DFT results

Q: What does harmonic transition-state theory on rev-vdW-DF2 give for ZnI2* → ZnI* + I* on Mo(110) (remark: this method missed its lab check on barriers; the barrier may be far too high, as the path may not begin at the reactant's lowest pose; the path may not begin at the reactant's pose; no saddle, as the path falls straight to the products)?
A: The log10 of the reaction probability per incident gas molecule at 300 °C is 0.0.